DFT (r2SCAN) predicts that Ni at the Σ3 (112)[1-10] symmetric tilt grain boundary (coherent twin) in bcc Mo (substituting for Mo, 2.74 solute atoms per nm²) has a nearest-neighbor Ni-Mo distance (shortest) of 2.65 Å, a Bader partial charge on the Ni solute of -0.49 e and a normal expansion relative to the clean grain boundary of -0.10 Å.